Simulation summary

Q: What does r2SCAN give for monoclinic NiPdAg₂O₄ [P2/m] (-1% (001) biaxial strain)?
A: The lattice parameter a is 6.060 Å, the unit cell dimension b is 2.846 Å, the c-axis length is 6.325 Å, the volumetric mass density is 7.440 g/cm³, the average nearest-neighbor distance is 1.979 Å and the smallest first-neighbour distance of silver is 2.101 Å.